Formula	Symmetry	Case	Method	Remark	E_f [eV per atom]
Zr3Ir2RhIn3	P-62m, hexagonal	-	PBEsol	-	-0.67
Nb5MnRh4	P4/mmm	-	LDA	doubtful: it includes the strain energy of another functional's geometry	-0.32
GaAlN2	P3m1, trigonal	P3m1 site ordering, fraction of unlike pairs = 25%	PET-OMAD-S (machine-learned potential)	-	-1.05
Al8PAs3Sb4	C2	-	optB88-vdW	doubtful: it includes the strain energy of another functional's geometry	-0.43
PbMn2STe2	Imm2, orthorhombic	-	PBEsol	not the ground state	-0.05
Zr2Cu3AgSn4	C222	-	revTPSS	doubtful: it includes the strain energy of another functional's geometry	-0.09
Na2AgAuS2	P-6m2, hexagonal	-	PET-OMat-S (machine-learned potential)	-	-0.56
ScMnO3	P21/c, monoclinic	-	r2SCAN	not the ground state	-2.97
Ti3ZrRu4	C2/m, monoclinic	-	PBEsol	-	-0.70
C12H14Cl2P2O8	P-1, triclinic	-	HSE06+D3(BJ)	doubtful: it includes the strain energy of another functional's geometry	-0.03
Ru4Ir3RhCo2	C2	-	r2SCAN	doubtful: it includes the strain energy of another functional's geometry	0.08
FeCSi	C2/m, monoclinic	-	PBEsol	not the ground state	0.17